First-principles data

## wurtzite zinc monoxide (P6_3mc, no. 186), sulfur substituting for oxygen, neutral
hybrid DFT (HSE06) results
minimum principal value of the onsite force-constant tensor Φii of the sulfur atom: 13.1 eV/Å²
middle eigenvalue of the on-site force-constant matrix of S: 13.6 eV/Å²
on-site force constant of S along the stiffest direction: 13.6 eV/Å²

## cubic diamond (carbon), sulfur at a substitutional site, charge +1, 1 unpaired electron
hybrid DFT (HSE06) results
remark: from a small supercell, whose images affect the defect strongly; the force constants are rough
minimum principal value of the onsite force-constant tensor Φii of the sulfur atom: 37.4 eV/Å²
middle eigenvalue of the on-site force-constant matrix of S: 52.7 eV/Å²
on-site force constant of S along the stiffest direction: 52.7 eV/Å²

## cubic boron nitride, sulfur substituting for nitrogen, charge +1
hybrid DFT (HSE06) results
on-site IFC of S (isotropic): 44.1 eV/Å²

## cubic boron monoarsenide, sulfur substituting for arsenic, charge +1
hybrid DFT (HSE06) results
on-site IFC of S (isotropic): 16.2 eV/Å²

## wurtzite AlN (P63mc), S on N's site, charge +1
DFT (PBEsol) results
minimum principal value of the onsite force-constant tensor Φii of the sulfur atom: 16.5 eV/Å²
middle eigenvalue of the on-site force-constant matrix of S: 17.7 eV/Å²
on-site force constant of S along the stiffest direction: 17.7 eV/Å²

## rutile germanium(IV) oxide, sulfur substituting for oxygen, neutral
DFT (r2SCAN) results
minimum principal value of the onsite force-constant tensor Φii of the sulfur atom: 4.7 eV/Å²
middle eigenvalue of the on-site force-constant matrix of S: 28.5 eV/Å²
on-site force constant of S along the stiffest direction: 45.0 eV/Å²